First-principles data

crystal & case & method & remark & result \\
\hline
gaseous W(CO)(PH3) & name: carbonyl(phosphine)tungsten & r2SCAN-D4//ωB97X-D3(BJ) & not checked against measurements & vertical ionisation energy (VIE) 6.79 eV; AIE 6.52 eV; vertical electron affinity 1.13 eV; EA_adiab 1.22 eV; anion vertical electron detachment energy (VEDE) 1.26 eV \\
gaseous ZnFI & name: fluoroiodozinc & B2GP-PLYP-D3(BJ)//ωB97X-D3(BJ) & - & vertical ionisation energy (VIE) 10.21 eV \\
gaseous TiF4(CO) & name: carbonyltetrafluorotitanium & ωB97M-V//ωB97X-D3(BJ) & not checked against measurements; probably too low, as the hole spreads too widely & vertical ionisation energy (VIE) 14.13 eV \\
gaseous Zr(NH2)(NMe2)2 & name: amidobis(dimethylamido)zirconium & B2GP-PLYP-D3(BJ)//ωB97X-D3(BJ) & not checked against measurements & vertical ionisation energy (VIE) 5.32 eV; AIE 5.29 eV; EA_adiab 0.17 eV; anion vertical electron detachment energy (VEDE) 0.31 eV \\
gaseous SOF2 & name: thionyl fluoride & CCSD(T)//ωB97X-D3(BJ) & not checked against measurements & vertical ionisation energy (VIE) 12.67 eV; AIE 12.20 eV; anion vertical electron detachment energy (VEDE) 3.45 eV \\
gaseous Se(vinyl) & name: vinylselenium & ωB97M-V//ωB97X-D3(BJ) & not checked against measurements & vertical ionisation energy (VIE) 8.69 eV; vertical electron affinity 1.94 eV; EA_adiab 2.01 eV; anion vertical electron detachment energy (VEDE) 2.02 eV \\
gaseous AlCl2(OCH2CF3) & name: dichloro(2,2,2-trifluoroethoxo)aluminium & r2SCAN-D4//ωB97X-D3(BJ) & not checked against measurements & vertical ionisation energy (VIE) 10.39 eV; AIE 10.12 eV; EA_adiab 1.28 eV; anion vertical electron detachment energy (VEDE) 2.98 eV \\
gaseous SiClI & name: chloroiodosilylene & ωB97M-V//ωB97X-D3(BJ) & - & vertical ionisation energy (VIE) 9.38 eV; AIE 9.12 eV \\
gaseous La(vinyl)Cl2 & name: dichloro(vinyl)lanthanum & CCSD(T)//ωB97X-D3(BJ) & not checked against measurements & vertical ionisation energy (VIE) 9.50 eV; first adiabatic ionization energy (cation relaxes to a rearranged structure) 8.32 eV; vertical electron affinity 0.97 eV; EA_adiab 1.13 eV; anion vertical electron detachment energy (VEDE) 1.26 eV \\
gaseous HfHF2 & name: difluorohydridohafnium & ωB97M-V//ωB97X-D3(BJ) & not checked against measurements & vertical ionisation energy (VIE) 8.11 eV; AIE 7.66 eV; vertical electron affinity 0.84 eV; EA_adiab 0.86 eV; anion vertical electron detachment energy (VEDE) 0.93 eV \\
gaseous HfF4(C2H4) & name: (ethylene)tetrafluorohafnium & B2GP-PLYP-D3(BJ)//ωB97X-D3(BJ) & not checked against measurements & vertical ionisation energy (VIE) 11.76 eV; IP_ad (cation is a complex of weakly interacting fragments) 10.24 eV; EA_adiab 1.16 eV; anion vertical electron detachment energy (VEDE) 2.66 eV \\
gaseous Al(allyl)3 & name: tris(allyl)aluminium & B2GP-PLYP-D3(BJ)//ωB97X-D3(BJ) & not checked against measurements & vertical ionisation energy (VIE) 8.08 eV; first adiabatic ionization energy (cation relaxes to a rearranged structure) 7.65 eV; electron affinity (adiabatic, anion rearranged) 0.25 eV; VDE of the anion after isomerisation 1.26 eV \\
gaseous AlMe(OMe) & name: methoxo(methyl)aluminium & ωB97M-V//ωB97X-D3(BJ) & not checked against measurements & vertical ionisation energy (VIE) 7.16 eV; AIE 6.25 eV; vertical electron affinity 0.81 eV; EA_adiab 1.15 eV; anion vertical electron detachment energy (VEDE) 1.38 eV \\
gaseous Sb(OMe)2 & name: dimethoxoantimony & CCSD(T)//ωB97X-D3(BJ) & not checked against measurements & vertical ionisation energy (VIE) 7.55 eV; AIE 6.95 eV; vertical electron affinity 0.95 eV; EA_adiab 1.22 eV; anion vertical electron detachment energy (VEDE) 1.33 eV \\
gaseous BCl2(OSiH3) & name: dichloro(siloxy)borane & B2GP-PLYP-D3(BJ)//ωB97X-D3(BJ) & not checked against measurements & vertical ionisation energy (VIE) 11.54 eV; AIE 10.66 eV \\
gaseous TeF3 & name: tellurium trifluoride & CCSD(T)//ωB97X-D3(BJ) & not checked against measurements & vertical ionisation energy (VIE) 10.57 eV; AIE 8.31 eV; vertical electron affinity 2.72 eV; anion vertical electron detachment energy (VEDE) 3.26 eV \\
gaseous SCl3 & name: sulfur trichloride & CCSD(T)//ωB97X-D3(BJ) & not checked against measurements & vertical ionisation energy (VIE) 9.35 eV; vertical electron affinity 2.80 eV; anion vertical electron detachment energy (VEDE) 4.39 eV \\
gaseous Ga(NEt2)3 & name: tris(diethylamido)gallium & r2SCAN-D4//ωB97X-D3(BJ) & this method's mean absolute error is over its lab check's limit & vertical ionisation energy (VIE) 6.67 eV \\
gaseous Rh(EtCp)(C2H4) & name: (ethylcyclopentadienyl)(ethylene)rhodium & ωB97M-V//ωB97X-D3(BJ) & not checked against measurements & vertical ionisation energy (VIE) 6.80 eV; AIE 6.43 eV; vertical electron affinity 0.52 eV; EA_adiab 1.00 eV; anion vertical electron detachment energy (VEDE) 1.43 eV \\
gaseous PtH & name: platinum monohydride & r2SCAN-D4//ωB97X-D3(BJ) & not checked against measurements & vertical ionisation energy (VIE) 9.37 eV \\
gaseous Ni(CO)2(PMe3) & name: dicarbonyl(trimethylphosphine)nickel & r2SCAN-D4//ωB97X-D3(BJ) & not checked against measurements; the double hybrid and the other functionals disagree & vertical ionisation energy (VIE) 7.56 eV; AIE 7.20 eV; vertical electron affinity 0.44 eV; EA_adiab 0.69 eV; anion vertical electron detachment energy (VEDE) 0.75 eV \\
gaseous H2Se & name: hydrogen selenide & B2GP-PLYP-D3(BJ)//ωB97X-D3(BJ) & - & vertical ionisation energy (VIE) 9.72 eV \\
gaseous SiH2F2 & name: difluorosilane & r2SCAN-D4//ωB97X-D3(BJ) & this method's mean absolute error is over its lab check's limit & vertical ionisation energy (VIE) 12.40 eV \\
gaseous RuBr(CO)2 & name: bromodicarbonylruthenium & B2GP-PLYP-D3(BJ)//ωB97X-D3(BJ) & not checked against measurements & vertical ionisation energy (VIE) 9.34 eV; AIE 8.71 eV; vertical electron affinity 2.88 eV; EA_adiab 3.16 eV; anion vertical electron detachment energy (VEDE) 3.25 eV \\